Calculations on the reaction OH* + aniline → NHPh* + H2O (surface group's replacement) on hydroxylated hexagonal La2O3(0001), with 10.0 OH per nm² (1.20 nm² cell) with r2SCAN+rVV10 (remark: a more strongly bound state lies off this path; the saddle covers only part of the step; the saddle may be that of another motion) yield a ΔZPE‡ (transition state minus adsorbed state) of -0.08 eV.

With r2SCAN+rVV10, we obtain for the etch step (*O)2SiF2 + HF(g) → (*O)SiF3 + *OH (HF breaking the Si-O back bond; once the site has reacted with 1 HF) on amorphous SiO2 with a surface F coverage of 4.1 nm⁻² (Si center, neighbors before reaction F (1.56 Å), F (1.57 Å), O (1.60 Å) and O (1.60 Å), scission of the 1.60 Å bond, 1.45 nm² cell) (remark: one patch of a glass that a learned potential made; one site of one small amorphous model; the surface is metastable, as it has a lower form) a ΔZPE‡ (relative to the adsorbed state) of -0.07 eV, a vibrational zero-point correction to the saddle-point energy relative to the infinitely separated reactants of 0.01 eV, a zero-point energy correction to the adsorption energy prior to reaction of 0.08 eV and a ZPE correction to ΔE_rxn (product relative to separated reactants) of 0.10 eV.

Calculations on the reaction In (adatom) + As (top layer) → In (top layer) + As (adatom) (an adatom's exchange into the top layer) on clean As-terminated Si(001)-(2×1) (periodic surface cell, 2.36 nm²) with r2SCAN+rVV10 yield a zero-point vibrational energy correction to the barrier height of -0.01 eV and a ΔZPE of reaction of 0.00 eV.

With r2SCAN+rVV10, we obtain for the etch step (*Si)GeCl3 → *SiCl + GeCl2(g) (GeCl2 leaving; once the site has reacted with 2 Cl2) on (100) surface of Si0.5Ge0.5 in the 2×1 reconstruction with one Cl at each end of every dimer (at the Ge that starts bonded to Cl at 2.18, Cl at 2.18, Cl at 2.20, Cl at 2.77 and Si at 2.53 Å, whose 2.18 Å bond breaks, whose 2.53 Å bond breaks, 1.22 nm² cell) (remark: includes the strain of a crowded layer; one random arrangement of the alloy) a ΔZPE‡ of -0.02 eV.

Calculations on the reaction AsH2C(CH3)3(g) + Cl* → AsHC(CH3)3* + HCl(g) (exchange with a surface group; the molecule's H atom bonds to the surface group's Cl atom, and the rest of the molecule stays on the surface) at a surface Ga atom on otherwise clean GaAs(111)A-2×2 (with an H-terminated As neighbour, 1.66 nm² supercell) with r2SCAN+rVV10 yield a ΔZPE‡ (transition state minus adsorbed state) of -0.05 eV, a ZPE contribution to the saddle-point energy relative to the separated reactants of -0.04 eV, a ZPE correction to the adsorption energy of the unreacted adsorbed state of 0.02 eV and a zero-point energy correction to the reaction energy from the separated reactants to the separated products of -0.06 eV.

With r2SCAN+rVV10, we obtain for the reaction N-H* + AlBr3 → N-AlBr2* + HBr (first ligand exchange) on NH2/NH-terminated β-Si3N4(0001) (6.0 and 6.0 nm⁻², respectively) (slab area 1.50 nm² per cell) (remark: the saddle may be that of another motion) a zero-point correction to the barrier height measured from the adsorbed reactants of -0.17 eV and a ΔE_ZPE of the TS, referenced to infinitely separated reactants of -0.10 eV.

Calculations on the etch step CH3F(g) → CH3 (on 3 W) + F (on 1 W) (CH3F breaking its C-F bond) on adsorbate-free W(110) (1.13 nm^2 surface supercell) with r2SCAN+rVV10 yield a zero-point energy correction to the activation barrier, relative to the adsorbed state of -0.13 eV, a change in zero-point energy from the separated reactants to the transition state of -0.09 eV, a ZPE correction to the adsorption energy before reaction of 0.04 eV and a ZPVE correction to ΔE_rxn (product relative to separated reactants) of -0.10 eV.

With r2SCAN+rVV10, we obtain for the reaction O-H* + AlMe2(OiPr) → O-AlMe(OiPr)* + CH4 (first ligand exchange) on hydroxylated wurtzite ZnO(0001), with 5.6 bridging OH per nm² (1.08 nm² cell) (remark: the polar slab has an unscreened field) a ZPVE correction to the energy barrier, referenced to an intermediate of -0.12 eV, a ZPE contribution to the saddle-point energy relative to the separated reactants of 0.05 eV, a ZPE correction to the adsorption energy of the unreacted adsorbed state of 0.06 eV and a zero-point energy correction to the reaction energy from the separated reactants to the separated products of 0.06 eV.

Calculations on the ligand transfer F* + TaCl5 → Cl* + TaFCl4, which hands Cl to a top Al atom (originally bonded to 3 O and 3 F) on surface-fluorinated α-Al2O3(0001), 15.3 F nm⁻² (1.37 nm^2 surface supercell) with r2SCAN+rVV10 yield a zero-point energy correction to the activation barrier, relative to the adsorbed state of 0.00 eV, a change in zero-point energy from the separated reactants to the transition state of 0.01 eV and a ZPE correction to the adsorption energy before reaction of 0.01 eV.

Calculations on the etch step (*Si)2(*SiH)Si• + PF5(g) → (*Si)2(*SiH)SiF + PF4(g) (the dangling bond taking F from PF5) on (100) silicon with a 2×1 dimer reconstruction and every dimer atom singly H-terminated (supercell cross-section 1.18 nm²) with r2SCAN+rVV10 (remark: other bonds change too) yield a ΔZPE‡ (relative to the adsorbed state) of -0.05 eV, a vibrational zero-point correction to the saddle-point energy relative to the infinitely separated reactants of -0.06 eV and a zero-point energy correction to the reaction energy from separated reactants to separated products of -0.06 eV.

With r2SCAN+rVV10, we obtain for the reaction B(CH3)3(g) → B(CH3)2* + CH3* (dissociative adsorption) at the two atoms of one dimer (bare Si and bare Si) on otherwise H-covered 3C-SiC(001)-2×1 (1.52 nm² cell) a ΔZPE‡ (transition state minus adsorbed state) of -0.01 eV, a ZPE contribution to the saddle-point energy relative to the separated reactants of -0.02 eV, a ZPE correction to the adsorption energy of the unreacted adsorbed state of -0.02 eV and a ZPE(product) − ZPE(separated reactants) of 0.05 eV.

With r2SCAN+rVV10, we obtain for the etch step H(g) → H (on its neighbour C), with the surface's C-C parted (the first reaction of H• near the C-C back bond of (*C)2(*CF)CF) on fluorine-terminated diamond(100) (2×1), a single F on every dimer atom (1.01 nm^2 surface supercell) a zero-point energy correction to the activation barrier, relative to the adsorbed state of 0.09 eV, a change in zero-point energy from the separated reactants to the transition state of 0.11 eV, a ZPE correction to the adsorption energy before reaction of 0.02 eV and a ZPVE correction to ΔE_rxn (product relative to separated reactants) of 0.30 eV.

With r2SCAN+rVV10, we obtain for the reaction BCl3 → BCl2* + Cl* (dissociative adsorption) on bare (-111) surface of monoclinic HfO2 (slab area 1.31 nm² per cell) a zero-point correction to the barrier height measured from the adsorbed reactants of 0.00 eV, a ΔE_ZPE of the TS, referenced to infinitely separated reactants of 0.03 eV, a ZPE correction to the pre-reaction adsorption energy of 0.04 eV and a ZPVE correction to the reaction energy from separated reactants to the product of 0.04 eV.

Calculations on the etch step CH3Cl(g) → CH3 (on 1 Ir) + Cl (on 3 Ir) (CH3Cl breaking its C-Cl bond) on adsorbate-free Ir(111) (1.02 nm^2 surface supercell) with r2SCAN+rVV10 yield a zero-point energy correction to the activation barrier, relative to the adsorbed state of -0.11 eV, a change in zero-point energy from the separated reactants to the transition state of -0.07 eV, a ZPE correction to the adsorption energy before reaction of 0.03 eV and a ZPVE correction to ΔE_rxn (product relative to separated reactants) of -0.03 eV.